We ran r2SCAN+rVV10 on the etch step *AlF2 + HCl(g) → *AlF2-Cl + H (on 1 O) (HCl splitting its H-Cl bond) on Al2O3 (amorphous, F coverage 7.2 nm⁻²) (at a site with one Al that starts bonded to F at 1.65, F at 1.72, O at 1.79 and O at 1.82 Å, 1.11 nm² cell) (remark: not checked against measurements; one patch of a glass that a learned potential made; one site of one small amorphous model; the surface is metastable, as it has a lower form) and found that its activation barrier (from the adsorbed state) is 0.83 eV, its transition-state energy (relative to the separated reactants) is 0.15 eV and its reverse barrier is 0.43 eV.
We ran scalar-relativistic MP2 on the C–Cd pair (neutral atoms, isolated) (lowest electronic state found, relative to the separate atoms) (remark: not checked against measurements) and found that its interaction energy (1.6 Å apart) is 1.982 eV, its interaction energy (1.8 Å apart) is 0.488 eV and its interaction energy (2 Å apart) is -0.237 eV.
We ran RPBE on H_i migration in rock-salt titanium(IV) carbide [Fm-3m] (path: the lowest for long-range travel) (remark: not checked against measurements) and found that its lowest principal value of the saddle's elastic dipole less the ground state's orientation average (positive if it expands the crystal) is -2.6 eV, its middle principal value of the saddle's elastic dipole less the ground state's orientation average (positive if it expands the crystal) is -1.4 eV and its highest principal value of the saddle's elastic dipole less the ground state's orientation average (positive if it expands the crystal) is -1.4 eV.
We ran r2SCAN+rVV10 on one vanadium atom on an unsupported 1T-phase HfS2 monolayer with one sulfur vacancy on the upper side (at the transition state for passing through) and found that its height above the sheet's mid-plane is -0.02 Å, its Bader charge of V is 0.53 e, its shortest V-S distance is 2.41 Å, its shortest V-Hf distance is 2.58 Å and its deformation energy of the sheet is 0.96 eV.
We ran RPBE//r2SCAN+rVV10 on the etch step *Ti + *OH + HBr(g) → *Ti-Br + H2O(g) (HBr turning OH into H2O) on hydroxylated anatase TiO2(001) carrying 4.7 singly coordinated OH per nm² (1.28 nm² cell) (remark: not checked against measurements; a barrierless path may exist; a higher saddle may lie on the way; the saddle covers only a later part of the step) and found that its activation barrier (from the start of the path) is 0.60 eV and its transition-state energy (relative to the separated reactants) is 0.40 eV.
When the surface reaction CH3OH* + Cl* ⟶ CH3O* + HCl* on the Rh(211) slab is calculated with harmonic transition-state theory on rev-vdW-DF2 (remark: this method missed its lab check on barriers; freeing the products takes more than this barrier; only an estimate, as no saddle converged; a reactant or product has no intact minimum), the log10 of the forward rate constant in s⁻¹ (200 °C, per site at unit coverages) is 0.5, the log10 of the forward rate constant in s⁻¹ (300 °C, per site at unit coverages) is 2.7 and the log10 of the forward rate constant in s⁻¹ (400 °C, per site at unit coverages) is 4.3.
We ran HSE06 on r2SCAN geometries on an O atom (bonded to 2 In, 1 Ga and 1 Zn; 3.58 Å from the defect) at interstitial H (charge -1; as H on metal; nearest metals Ga at 1.7 Å, In at 1.9 Å, In at 3.0 Å, Ga at 3.0 Å and In at 3.2 Å) in amorphous In-Ga-Zn oxide (In:Ga:Zn = 2:1:2) (remark: such values missed their lab check; a learned potential made the glass; usually not the lowest form at this charge) and found that its quadrupole coupling C_Q of ¹⁷O is -2.10 MHz.
When polar orthorhombic (Pca21) HfO2 with uncompensated vacancies on 1.56% of the O sites ((001) film at -2% biaxial strain, Hf32O63 cell, lowest unconstrained path found for polarization reversal in 32 formula units) is calculated with r2SCAN+rVV10 (remark: not checked against measurements; a path that begins at a vacancy wasn't tried), the switching barrier is 34.3 meV per formula unit.
We ran r2SCAN ΔSCF on r2SCAN+rVV10 geometries on a C atom (bonded to 3 C and Ru; one of 2 alike) of intact adsorbed tricarbonyl(2,3-dimethylbutadiene)ruthenium on clean W(110) (coverage 0.88 per nm²) (remark: its lab check passed, but had no case like this; at best metastable, as a reacted form is lower; a charge-transfer final state, so the main line may lie higher) and found that its core-level C 1s binding energy (from the Fermi level, calibrated to one measured line) is 284.96 eV.
We ran transition-state theory on optB88-vdW//r2SCAN+rVV10 on aniline adsorbed on clean Co(0001) (0.84 nm² cell) (remark: not checked against measurements) and found that its Arrhenius activation energy of molecular desorption (250 °C) is 1.60 eV, its log10 of the rate constant of molecular desorption in s⁻¹ (150 °C) is -0.4, its log10 of the rate constant of molecular desorption in s⁻¹ (250 °C) is 3.3, its log10 of the rate constant of molecular desorption in s⁻¹ (350 °C) is 5.8 and its log10 of the rate constant of molecular desorption in s⁻¹ (450 °C) is 7.5.
We ran transition-state theory on HSE06-D3(BJ)//r2SCAN+rVV10 on tetrakis(dimethylamido)zirconium adsorbed on a full inhibitor layer of bis(dimethylamino)dimethylsilane (bound by SiMe2(NMe2)2 + H* → SiC4H12N* + C2H7N; 2.1 per nm²) on amorphous SiO2 with 4.1 OH/nm² (1.45 nm² cell, gas at 10 Pa) (remark: not checked against measurements; one patch of a glass that a learned potential made; the slab has a lower form; with estimated vibrations) and found that its log10 of the equilibrium fractional coverage by the intact molecule, ignoring reactions (250 °C) is -8.5.
We ran HSE06 on r2SCAN geometries on a Ga atom (neighbours O at 1.86, 1.86, 1.93, 1.95 and 1.98 Å; nearest metal In at 2.99 Å; 2.12 Å from the defect) at an O vacancy (charge +1; the missing O was bonded to 1 In and 3 Ga; nearest metals Ga at 1.8 Å, Ga at 2.1 Å, Ga at 2.5 Å, In at 2.5 Å and Ga at 3.2 Å) in amorphous indium gallium zinc oxide with an atomic ratio of In:Ga:Zn = 1:4:1 (remark: a learned potential made the glass; this form is never the stable one in HSE06) and found that its net s spin on the atom (in its PAW sphere) is 0.000 electrons, its net p spin on the atom (in its PAW sphere) is 0.002 electrons and its net d spin on the atom (in its PAW sphere) is 0.003 electrons.
We ran scalar-relativistic LDA on the Cd–Hg pair (neutral atoms, isolated) (lowest electronic state found, head-on collision, by centre-of-mass energy) (remark: not checked against measurements) and found that its distance of closest approach (at 1 eV) is 2.285 Å, its distance of closest approach (at 3 eV) is 2.080 Å, its distance of closest approach (at 10 eV) is 1.818 Å, its distance of closest approach (at 30 eV) is 1.565 Å, its distance of closest approach (at 100 eV) is 1.276 Å and its distance of closest approach (at 300 eV) is 1.014 Å.
We ran r²SCAN on an O atom (bonded to 2 Ga and 1 Zn; to 1 In, 2 Ga and 1 Zn without the defect; 2.00 Å from the defect) at interstitial H (charge +1; as a hydroxyl; nearest metals In at 2.6 Å, In at 2.6 Å, In at 2.7 Å, Ga at 2.8 Å and Ga at 2.8 Å) in low-density a-InGaZnO4 (ρ = 5.53 g/cm³) (remark: not checked against measurements; a learned potential made the glass; includes a lasting rearrangement of the glass; without the cell's charged background, about 0.2 eV higher per unit of positive charge; with the core hole its sign may differ) and found that its initial-state O 1s binding-energy shift (relative to its element's mean in the defect-free film) is 0.58 eV and its initial-state O 1s binding-energy shift (relative to the same atom without the defect) is -0.42 eV.
When a ferroelectric o-phase (Pca21) Hf0.5Zr0.5O2 (001) layer between two grounded Mo (110) contacts (8 cation planes thick, ordered alloy, bcc Mo strained to fit the film, abrupt single-domain model, polarization counted from cubic fluorite, with La in place of all the outermost cations and 1/2 O removed for each outermost cation at its top interface, polarized toward the top interface) is calculated with PBEsol with a finer k-mesh on r2SCAN+rVV10 geometries (remark: the same calculation in HSE06 missed its lab check), the electron barrier (interface that the polarization points away from) is 1.36 eV, the electron barrier (interface that the polarization points toward) is 1.30 eV, the hole barrier (interface that the polarization points away from) is 2.66 eV and the hole barrier (interface that the polarization points toward) is 2.72 eV.
We ran ωB97M-V/SMD//B3LYP-D4 on the third transition state in the aqueous cleavage of the Si-N bond of Si(OSiH3)3-NHSiH3 (a cluster model of silicon oxynitride) by water (helped by H3PO4) (3 further explicit waters, etchant at 1 mol/L, associative path; at this point: Si-N breaks) and found that its Si-N Wiberg bond order (bond to the leaving group) is 0.19, its intrinsic atomic orbital charge on the central Si is 1.89 e and its intrinsic atomic orbital charge on the leaving N is -0.97 e.